HgSeS2 in C2
functional: r²SCAN+rVV10
remark: the crystal is unstable
energy release (−ΔE) on reactive uptake of O2: 3.42 eV per molecule

Li8Hg3S6 in C2, species: O2
functional: r²SCAN+rVV10
energy release (−ΔE) on reactive uptake of O2: 4.99 eV per molecule
gravimetric O2 uptake in the first step: 30.1 %